ZnSnSb2 (space group I-42d), (110) surface, 8.9 Å film
functional: DFT (PBEsol)
surface energy: 0.54 J/m2

zirconium silicon telluride (ZrSiTe) (space group P4/nmm, no. 129), (100) surface plane, 7.4 Å film
functional: rSCAN
remark: doubtful: it includes the strain energy of another functional's geometry
surface energy: 1.45 J/m2